DFT results

Calculations on BaCa3Pt [I4mm, no. 107] with r2SCAN+rVV10 yield an elastic stiffness C11 of 51.8 GPa, an elastic stiffness C12 of 13.6 GPa, an elastic stiffness C13 of 9.3 GPa, an elastic stiffness C33 of 27.1 GPa, an elastic stiffness C44 of 10.1 GPa and an elastic stiffness C66 of 12.9 GPa.

Calculations on BaNi4O8 [R-3m, no. 166] with r2SCAN+U yield an electron band mass of 3.10 mₑ.

With r²SCAN, we obtain for SrRh2B2 [Fddd, no. 70] an ε1 at 633 nm of 9.9 and an imaginary permittivity ε″ at 633 nm of 17.

With r²SCAN, we obtain for L12 Pd3Au [Pm-3m, no. 221] an electric field gradient (EFG) Vzz at palladium nuclei of 2.78 ×10²¹ V/m², a Pd-site field-gradient asymmetry parameter of 0.00, a magnitude of e²qQ/h at the Pd site of 44.4 MHz, a position of the highest-frequency peak in the palladium NQR spectrum of 13.3 MHz and an electric field gradient (EFG) Vzz at gold nuclei of 0.00 ×10²¹ V/m².

With r2SCAN shifted to the HSE06 gap, we obtain for KVP2S7 [C2] a calculated absorption threshold measured from the band-gap energy of 0.03 eV, a direct absorption onset at α = 10 μm⁻¹ of 3.53 eV, a direct-transition absorption coefficient α(589 nm) of 0.00 per μm and an ideal solar cell efficiency η (thickness L = 0.5 μm, direct absorption) of 7.2 %.

With r2SCAN+rVV10, we obtain for Rb3LiNp2S6 [C2/m, no. 12] a closest Np–S contact distance of 2.71 angstrom, a closest Li–S contact distance of 2.81 angstrom and a closest Rb–S contact distance of 3.25 angstrom.

Calculations on Na3CoIn3O8 [R-3m, no. 166] with r2SCAN+U yield a mh* (ab plane) of 1.7 mₑ.

Calculations on Co8Pd [I4/mmm, no. 139] with r²SCAN yield a volume per atom of 11 Å3/atom.

Calculations on MgPtSbO6 [P-31c, no. 163] with r²SCAN yield an unscreened plasma frequency of 1.35 eV, an rms Fermi velocity ⟨v_F²⟩^(1/2) of 1.64 ×10⁵ m/s, a resistivity–mean free path product (ρλ) of 47.5 ×10⁻¹⁶ Ω m², a minimum plasma frequency of 1.31 eV, a ħω_p (max) of 1.42 eV and a ρλ along the most favorable axis of 43.5 ×10⁻¹⁶ Ω m².

With r²SCAN, we obtain for In5S8 [F-43m, no. 216] an indium 5s density of states at the Fermi energy per eV per indium atom of 0.001, an indium 5p density of states at the Fermi energy per eV per indium atom of 0.012 and a sulfur 3p density of states at the Fermi energy per eV per sulfur atom of 0.84.

Calculations on Hf2ZrNi4Bi2Sb2 [I-42m] with r2SCAN + spin-orbit coupling yield a valence-band ΔSO of 0.068 eV, a VB spin splitting of 32 meV, an α (VB spin splitting) of 0.34 eV Å and a spin-orbit-induced spin splitting in the conduction band of 0.00 meV.

Calculations on BiZnF6 [R-3, no. 148] with r²SCAN yield a position of the reflectivity dip of 480 nm and a minimum reflectance of the dip of 1 %.